First-principles data

When a Si<sub>Al</sub> center (site 2 of 4) in tetragonal GaAl<sub>7</sub>P<sub>8</sub> (space group P-42m) (1 of 14 replaced) is calculated with LDA (remark: doubtful: it includes the strain energy of another functional's geometry), the ΔE<sub>sub</sub> is 1.52 eV.
We ran HSE on a neutral Vac<sub>K</sub> center (site 2 of 2) in Fischer's salt (K<sub>3</sub>CoN<sub>6</sub>O<sub>12</sub>) (44-atom supercell, elemental reference states) (remark: doubtful: it includes the strain energy of another functional's geometry) and found that its ΔE<sub>f</sub> is 5.72 eV.
We ran HSE on the (110) surface of Y3CoTe (space group P21/m) (13.8 Å film) and found that its work function Φ is 3.15 eV.
When YTi2Co2 (space group I4/mmm) is calculated with SevenNet-0 (machine-learned potential) (remark: doubtful: it relaxed to a cell whose proportions differ from the given one's by over 8%), the volume is 16.9 A^3/atom.